DFT results

Y4Ti3GeO14 (R-3m), Y vacancy, site 3a at 0 0 0 by DFT-HSE06 → (3+/0) defect level above the top of the valence band 0.82 eV, (3+/0) defect level below the bottom of the conduction band 3.67 eV
CaCN2 (R-3m), S on N's site by DFT-HSE06 → (1+/0) defect level above the top of the valence band 2.76 eV, (1+/0) defect level below the bottom of the conduction band 2.06 eV, (0/1−) defect level above the top of the valence band 3.07 eV, (0/1−) defect level below the bottom of the conduction band 1.75 eV